Calculated properties

Pd3Pt3GeSi2 [P3], neutral Pt antisite on the Pd site (Pt_Pd), 27-atom cell, from the pure elements by MACE-MPA-0 (machine-learned potential) → energy of formation 0.26 eV
Rh5Mo3 [Amm2], neutral Mo vacancy (V_Mo) (site 3 of 3), 32-atom cell by DFT (PBEsol) → electronic DOS in a window of about ±0.4 eV centered on the Fermi energy 0.842 states/eV per atom
Ni2Pt7Co2Fe3 [P4/mmm] by vdW-DF-cx → electronic DOS in a window of about ±0.4 eV centered on the Fermi energy 1.120 states/eV per atom, spin polarisation of the electronic states near the Fermi level -31.97 %, largest local spin magnetic moment μ_spin 2.874 Bohr magnetons
ZnTaTiC [R3m], (11-20) slab, 6.1 Å film by DFT (r2SCAN) → E_vac − EF 3.18 eV
rhombohedral GaLaO3 by hybrid DFT (HSE06) → calculated band-gap energy 5.50 eV; vs measured: GaLaO3 (orthorhombic perovskite, Pnma): band gap = 4.4 eV
Cu3AsS4 [P-43m], In substituting for As (In_As), 1 in 4 by hybrid DFT (HSE06) → substitution energy E_sub -0.64 eV
AgYSTe [P21] by DFT (PBEsol) → direction-averaged hole mass mh (harmonic mean) 0.405 m_e, G_Hill 26.13 GPa, polycrystalline Young's modulus (Hill) 68.22 GPa, highest Γ-point phonon frequency of the simulation cell 277.9 cm^-1, νH 0.305, longitudinal acoustic velocity (polycrystalline average) 3.930 km s⁻¹
Bi3S4 [R-3m], sheet, 1 layer by HSE06+D3(BJ) → electronic DOS in a window of about ±0.2 eV centered on the Fermi energy 0.278 states/eV per atom
LiSeAsS [Cm], (010) surface, 5.3 Å film by hybrid DFT (HSE06) → calculated lowest direct band-gap energy E_dir 1.775 eV
Pd4LaCaGe2 [P-6m2], (11-20) slab, 10.9 Å film by hybrid DFT (HSE06) → electronic DOS in a window of about ±0.2 eV centered on the Fermi energy 0.516 states/eV per atom
SnGePt2O8 [Immm] by SevenNet-0 (machine-learned potential) (remark: doubtful: the cell and its end members may not have kept one structure) → ΔE_mix vs. Cmmm SnPtO4 and Cmmm GePtO4 7.890 meV atom⁻¹
InAlCr2Se6 [Cm] by SevenNet-0 (machine-learned potential) (remark: doubtful: it includes the strain energy of another functional's geometry) → ΔEf -0.59 eV atom⁻¹
SnAu9 [C2/m], (100) slab, 4.7 Å film by DFT (PBEsol) → ⟨dNN⟩ 2.755 Å, film thickness measured between the outermost atomic centers 2.932 Å, minimum interatomic distance 2.725 Å
Ru3Nb2Ti [P-3m1] by vdW-DF3-opt1 (remark: doubtful: it includes the strain energy of another functional's geometry) → ΔEf -0.36 eV atom⁻¹
Cu5Ni5Sc2 [Pmmm], La substituting for Sc (La_Sc) (next to 10 Cu and 8 Ni), 1 in 4 by rev-vdW-DF2 (remark: doubtful: it includes the strain energy of another functional's geometry) → substitution energy E_sub -0.26 eV
wurtzite CdSe [P63mc] by DD-PBE0 → calculated maximum gap around the Fermi energy 1.309 eV, calculated energy gap between occupied and unoccupied states 1.309 eV; vs measured: band gap = 1.74 eV (α, 298 K)